DFT results

compound  system  functional  remark  energy of the final state relative to the neutral site alone and H2O in the gas [eV]
regular arsenic-arsenic bond near the interface of Al2O3 with the arsenic-terminated (001) face of In0.5Ga0.5As  1.2 Å into the In0.5Ga0.5As from interface 2, the lower As-terminated (001) face of In0.5Ga0.5As against Al2O3, total charge 0, reaction: As-As + H2O → As-OH + H-As  r²SCAN+rVV10  one path at one site in one model; an end point may not be fully relaxed; not checked against measurements  0.16